intermetallic Pd3Pt2Cu6 in No. 166
functional: r2SCAN meta-GGA
plasma frequency: 6.36 eV
rms Fermi velocity: 6.98 ×10⁵ m/s
resistivity times mean free path: 9.02 ×10⁻¹⁶ Ω m²
lowest plasma frequency: 4.55 eV
highest plasma frequency: 7.09 eV
resistivity times mean free path along best axis: 7.05 ×10⁻¹⁶ Ω m²

intermetallic V3W2 in No. 12
functional: r2SCAN meta-GGA
plasma frequency: 5.61 eV
rms Fermi velocity: 4.04 ×10⁵ m/s
resistivity times mean free path: 7.01 ×10⁻¹⁶ Ω m²
lowest plasma frequency: 5.31 eV
highest plasma frequency: 6.00 eV
resistivity times mean free path along best axis: 6.38 ×10⁻¹⁶ Ω m²

yttrium cobalt telluride Y5Co2Te2 in No. 63
functional: r2SCAN+rVV10
plasma frequency: 2.01 eV
rms Fermi velocity: 2.44 ×10⁵ m/s
resistivity times mean free path: 31.8 ×10⁻¹⁶ Ω m²
lowest plasma frequency: 1.45 eV
highest plasma frequency: 2.60 eV
resistivity times mean free path along best axis: 19.7 ×10⁻¹⁶ Ω m²

Mg2Pd2Ga in C2/c
functional: r2SCAN meta-GGA
plasma frequency: 4.75 eV
rms Fermi velocity: 7.12 ×10⁵ m/s
resistivity times mean free path: 17.1 ×10⁻¹⁶ Ω m²
lowest plasma frequency: 3.77 eV
highest plasma frequency: 6.27 eV
resistivity times mean free path along best axis: 10.8 ×10⁻¹⁶ Ω m²

intermetallic TaCrMnGa in No. 216
functional: r2SCAN meta-GGA
plasma frequency: 0.56 eV
rms Fermi velocity: 2.91 ×10⁵ m/s
resistivity times mean free path: 507 ×10⁻¹⁶ Ω m²
spin polarisation of current: -68 %

MgZnGe in Pnma
functional: r2SCAN meta-GGA
plasma frequency: 3.03 eV
rms Fermi velocity: 5.72 ×10⁵ m/s
resistivity times mean free path: 33.6 ×10⁻¹⁶ Ω m²
lowest plasma frequency: 2.78 eV
highest plasma frequency: 3.43 eV
resistivity times mean free path along best axis: 28.8 ×10⁻¹⁶ Ω m²

intermetallic TiTaAl in No. 62
functional: r2SCAN meta-GGA
plasma frequency: 2.14 eV
rms Fermi velocity: 2.05 ×10⁵ m/s
resistivity times mean free path: 23.9 ×10⁻¹⁶ Ω m²
lowest plasma frequency: 1.85 eV
highest plasma frequency: 2.50 eV
resistivity times mean free path along best axis: 18.5 ×10⁻¹⁶ Ω m²

intermetallic AgAuZn2 in No. 8
functional: r2SCAN meta-GGA
plasma frequency: 8.25 eV
rms Fermi velocity: 13.4 ×10⁵ m/s
resistivity times mean free path: 9.91 ×10⁻¹⁶ Ω m²
lowest plasma frequency: 7.59 eV
highest plasma frequency: 8.61 eV
resistivity times mean free path along best axis: 9.32 ×10⁻¹⁶ Ω m²

Ba2InGa4Sn3 in P-4m2
functional: r2SCAN meta-GGA
plasma frequency: 4.68 eV
rms Fermi velocity: 9.20 ×10⁵ m/s
resistivity times mean free path: 23.3 ×10⁻¹⁶ Ω m²
lowest plasma frequency: 1.04 eV
highest plasma frequency: 5.68 eV
resistivity times mean free path along best axis: 16.1 ×10⁻¹⁶ Ω m²

strontium iridium gold carbide Sr2IrAuC in No. 123
functional: r2SCAN meta-GGA
plasma frequency: 4.44 eV
rms Fermi velocity: 7.31 ×10⁵ m/s
resistivity times mean free path: 19.3 ×10⁻¹⁶ Ω m²
lowest plasma frequency: 2.28 eV
highest plasma frequency: 6.97 eV
resistivity times mean free path along best axis: 8.14 ×10⁻¹⁶ Ω m²

Nb3GeC2 in No. 194
functional: r2SCAN meta-GGA
plasma frequency: 4.49 eV
rms Fermi velocity: 4.71 ×10⁵ m/s
resistivity times mean free path: 12.6 ×10⁻¹⁶ Ω m²
lowest plasma frequency: 4.09 eV
highest plasma frequency: 4.68 eV
resistivity times mean free path along best axis: 11.5 ×10⁻¹⁶ Ω m²

La6Au2PN in P21/c
functional: r2SCAN+rVV10
plasma frequency: 1.78 eV
rms Fermi velocity: 2.22 ×10⁵ m/s
resistivity times mean free path: 36.7 ×10⁻¹⁶ Ω m²
lowest plasma frequency: 1.70 eV
highest plasma frequency: 1.86 eV
resistivity times mean free path along best axis: 34.0 ×10⁻¹⁶ Ω m²